First-principles data

monoclinic Sc2TeSeCl2 [No. 15] by rev-vdW-DF2 → ΔH_mix relative to ScSeCl (Pmmn) and ScTeCl (Pmmn) 8.064 meV atom⁻¹